First-principles data

compound & space group & case & functional & theoretical band gap [eV] \\
\hline
Ti$_2$Nb$_2$MoNi & P4mm & - & rVV10 & 0.0 \\
(001) scheelite-type SrZnF$_4$ surface & - & 11.6 Å film & r²SCAN & 5.7 \\